PBEsol ΔSCF on r2SCAN+rVV10 geometries run on bare C54-TiSi2(001), F atom (in C4F3; bonded to C; one of 3 alike) of reacted hexafluorobutadiene (split into C4F3 (on Si and Ti) and 3 × F (on Ti)), coverage 0.64 per nm² (remark: its lab check passed, but had no case like this; the thin slab distorts; the surface is metastable, as it has a lower form; other products may be lower) finished: core-level F 1s binding energy (from the Fermi level, calibrated to one measured line) = 686.21 eV
r2SCAN ΔSCF on r2SCAN+rVV10 geometries run on amorphous HfO2 with 6.7 OH per nm², F atom (bonded to B; accepting an H bond from O; one of 2 alike) of intact adsorbed BF3, coverage 0.84 per nm² (remark: its lab check passed, but had no case like this; one small patch, and a learned potential made the glass; a bond of the surface opens) finished: core-level F 1s binding energy (from the vacuum level of the adsorbate-free surface, calibrated to one measured line) = 690.85 eV
r2SCAN ΔSCF on r2SCAN+rVV10 geometries run on clean (110) surface of molybdenum, F atom (in F3Si; bonded to Si) of reacted SiF4 (split into F3Si (on Mo) and F (on Mo)), 0.89 nm⁻² coverage (remark: its lab check passed, but had no case like this; other products may be lower) finished: core-level F 1s binding energy (from the Fermi level, calibrated to one measured line) = 685.93 eV
PBEsol ΔSCF on r2SCAN+rVV10 geometries run on clean α-Al2O3(0001) slab, F atom (bonded to C; one of 2 alike) of intact adsorbed CF3COOH, 0.73 nm⁻² coverage (remark: its lab check passed, but had no case like this; at best metastable, as a reacted form is lower; a bond of the surface opens) finished: core-level F 1s binding energy (from the vacuum level of the adsorbate-free surface, calibrated to one measured line) = 693.70 eV
r2SCAN ΔSCF on r2SCAN+rVV10 geometries run on gaseous fluorine (F2), F atom (bonded to F; one of 2 alike), in the isolated-molecule limit finished: core-level F 1s binding energy (from the vacuum level, calibrated to one measured line) = 696.75 eV, core-level F 1s binding-energy shift (relative to F bonded to H in gaseous HF) = 2.44 eV, initial-state part of the F 1s shift (relative to F bonded to H in gaseous HF) = 3.16 eV, final-state (screening) part of the F 1s shift (relative to F bonded to H in gaseous HF) = -0.72 eV
PBEsol ΔSCF on r2SCAN+rVV10 geometries run on dimerized Si(100) (2×1) with a monolayer of H, one on each dimer atom, F atom (in C5H6F3O2; bonded to C; one of 3 alike) of reacted trifluoroacetylacetone (enol) (turned into C5H6F3O2 (with H from the slab, on Si)), 0.85 nm⁻² coverage (remark: its lab check passed, but had no case like this; other products may be lower) finished: core-level F 1s binding energy (from the vacuum level of the adsorbate-free surface, calibrated to one measured line) = 692.18 eV
RPBE ΔSCF on r2SCAN+rVV10 geometries run on gaseous gallium trifluoride (GaF3), F atom (bonded to Ga; one of 3 alike), in the isolated-molecule limit (remark: its lab check passed, but lacked some of these elements) finished: core-level F 1s binding energy (from the vacuum level, calibrated to one measured line) = 692.63 eV, core-level F 1s binding-energy shift (relative to F bonded to H in gaseous HF) = -1.68 eV
HSE06 ΔSCF on r2SCAN+rVV10 geometries run on dried amorphous SiO2, with strained, exposed Si and 1.4 free OH per nm², F atom (in CF2; bonded to C; one of 2 alike) of reacted CF2 (inserted into a surface Si-O bond), coverage 0.69 per nm² (remark: its lab check passed, but had no case like this; one small patch, and a learned potential made the glass; the surface is metastable, as it has a lower form; other products may be lower) finished: core-level F 1s binding energy (from the vacuum level of the adsorbate-free surface, calibrated to one measured line) = 692.84 eV
RPBE ΔSCF on r2SCAN+rVV10 geometries run on distorted form of the adsorbate-free c-TaN(100) surface, F atom (in CF2; bonded to C; one of 2 alike) of reacted CF4 (split into CF2 (on Ta) and 2 × F (on Ta)), 0.65 nm⁻² coverage (remark: its lab check passed, but had no case like this; the thin slab distorts; the surface is metastable, as it has a lower form; the slab is probably too thin, so it may be 0.4 eV off; other products may be lower) finished: core-level F 1s binding energy (from the Fermi level, calibrated to one measured line) = 686.74 eV
r2SCAN ΔSCF on r2SCAN+rVV10 geometries run on β-Si3N4 (0001) with surface densities of 6.0 nm⁻² for NH2 and 6.0 nm⁻² for NH, F atom (in F5W; bonded to W; F-W 1.92 Å) of the adsorbed product of the step N-H* + WF6 → N-WF5* + HF, 0.67 nm⁻² coverage (remark: its lab check passed, but had no case like this; the product may have lower forms; less sure, as electrons probably drifted into a level that the hole pulls down) finished: core-level F 1s binding energy (from the vacuum level of the adsorbate-free surface, calibrated to one measured line) = 687.25 eV
r2SCAN ΔSCF on r2SCAN+rVV10 geometries run on bare monoclinic ZrO2(-111), F atom (bonded to Zr of the surface) of reacted hexafluorobutadiene (split into C4F4 (on O and Zr) and 2 × F (on Zr)), coverage 0.75 per nm² (remark: its lab check passed, but had no case like this; other products may be lower) finished: core-level F 1s binding energy (from the vacuum level of the adsorbate-free surface, calibrated to one measured line) = 688.77 eV
HSE06 ΔSCF on r2SCAN+rVV10 geometries run on pristine AlN(10-10), F atom (in F3Si; bonded to Si; one of 2 alike) of reacted SiF4 (split into F3Si (on Al and N) and F (on Al)), 1.08 nm⁻² coverage (remark: its lab check passed, but had no case like this; other products may be lower) finished: core-level F 1s binding energy (from the vacuum level of the adsorbate-free surface, calibrated to one measured line) = 692.05 eV
r2SCAN ΔSCF on r2SCAN+rVV10 geometries run on H-covered Ru(0001) (θ = 1 ML, fcc sites), F atom (in HF, which has no bond to the surface; bonded to H) of reacted XeF2 (split into Xe (with no bond to the surface), F (on Ru) and HF (with H from the slab, with no bond to the surface)), 0.99 nm⁻² coverage (remark: its lab check passed, but had no case like this; other products may be lower) finished: core-level F 1s binding energy (from the Fermi level, calibrated to one measured line) = 685.75 eV
PBEsol ΔSCF on r2SCAN+rVV10 geometries run on clean (111) surface of iridium, F atom (bonded to S; F-S 1.67 Å; one of 2 alike) of intact adsorbed SF4, 0.98 nm⁻² coverage (remark: its lab check passed, but had no case like this; at best metastable, as a reacted form is lower) finished: core-level F 1s binding energy (from the Fermi level, calibrated to one measured line) = 684.69 eV
r2SCAN ΔSCF on r2SCAN+rVV10 geometries run on pristine RuAl(110), F atom (in F3Si; bonded to Si; one of 2 alike) of reacted SiF4 (split into F3Si (on Ru) and F (on Al and Ru)), 1.00 nm⁻² coverage (remark: its lab check passed, but had no case like this; other products may be lower) finished: core-level F 1s binding energy (from the Fermi level, calibrated to one measured line) = 685.23 eV
PBEsol ΔSCF on r2SCAN+rVV10 geometries run on pristine TiN(100), F atom (bonded to Ti of the surface; one of 4 alike) of reacted SF6 (split into F2S (with no bond to the surface) and 4 × F (on Ti)), 0.86 nm⁻² coverage (remark: its lab check passed, but had no case like this; other products may be lower) finished: core-level F 1s binding energy (from the Fermi level, calibrated to one measured line) = 683.72 eV
PBEsol ΔSCF on r2SCAN+rVV10 geometries run on non-crystalline InGaZnO4 carrying 6.9 OH per nm² of surface, F atom (in C5HF6O2; bonded to C; one of 6 alike) of reacted hexafluoroacetylacetone (enol) (split into C5HF6O2 (on Ga) and H (on O)), 0.86 nm⁻² coverage (remark: its lab check passed, but had no case like this; one small patch, and a learned potential made the glass; the surface is metastable, as it has a lower form; other products may be lower) finished: core-level F 1s binding energy (from the vacuum level of the adsorbate-free surface, calibrated to one measured line) = 693.35 eV
PBEsol ΔSCF on r2SCAN+rVV10 geometries run on clean NiSi(010) (Pnma setting, b the shortest axis), F atom (in C4F5; bonded to C; F-C 1.40 Å) of reacted hexafluorobutadiene (split into C4F5 (on Ni and Si) and F (on Si)), 0.89 nm⁻² coverage (remark: its lab check passed, but had no case like this; the thin slab distorts; the surface is metastable, as it has a lower form; other products may be lower) finished: core-level F 1s binding energy (from the Fermi level, calibrated to one measured line) = 685.07 eV
r2SCAN ΔSCF on r2SCAN+rVV10 geometries run on OH/4H-SiC(0001) (1 OH on every top-layer Si), F atom (in HF, which has no bond to the surface; bonded to H; accepting an H bond from O, donating an H bond to O) of reacted F2 (split into F (on Si) and HF (with H from the slab, with no bond to the surface)), 1.02 nm⁻² coverage (remark: an idealized termination; other products may be lower) finished: core-level F 1s binding energy (from the vacuum level of the adsorbate-free surface, calibrated to one measured line) = 690.60 eV
PBEsol ΔSCF on r2SCAN+rVV10 geometries run on bare Co(0001), F atom (bonded to 3 Co of the surface) of the adsorbed product of the step MoF6 → MoF5* + F*, coverage 1.19 per nm² (remark: its lab check passed, but had no case like this; the product may have lower forms) finished: core-level F 1s binding energy (from the Fermi level, calibrated to one measured line) = 683.80 eV
HSE06 ΔSCF on r2SCAN+rVV10 geometries run on H-terminated Si0.5Ge0.5(100)-(2×1) (one H per dimer atom), F atom (bonded to Si of the surface; one of 2 alike) of reacted SF6 (split into F4S (with no bond to the surface) and 2 × F (on Si)), 0.82 nm⁻² coverage (remark: its lab check passed, but had no case like this; one random arrangement of the alloy; other products may be lower) finished: core-level F 1s binding energy (from the vacuum level of the adsorbate-free surface, calibrated to one measured line) = 690.49 eV
HSE06 ΔSCF on r2SCAN+rVV10 geometries run on gaseous sulfur tetrafluoride (SF4), F atom (bonded to S; F-S 1.56 Å; one of 2 alike), isolated molecule finished: core-level F 1s binding energy (from the vacuum level, calibrated to one measured line) = 695.10 eV, core-level F 1s binding-energy shift (relative to F bonded to H in gaseous HF) = 0.79 eV
r2SCAN ΔSCF on r2SCAN+rVV10 geometries run on pristine NiAl(110), F atom (bonded to Ta; one of 3 alike) of intact adsorbed TaF5, 1.08 nm⁻² coverage (remark: its lab check passed, but had no case like this) finished: core-level F 1s binding energy (from the Fermi level, calibrated to one measured line) = 684.89 eV
r2SCAN ΔSCF on r2SCAN+rVV10 geometries run on clean (111) surface of rhodium, F atom (in F5Mo; bonded to Mo, and to Rh of the surface; F-Mo 2.04 Å, F-surface Rh 2.23 Å; one of 2 alike) of the adsorbed product of the step MoF6 → MoF5* + F*, 1.01 nm⁻² coverage (remark: its lab check passed, but had no case like this; the product may have lower forms) finished: core-level F 1s binding energy (from the Fermi level, calibrated to one measured line) = 683.18 eV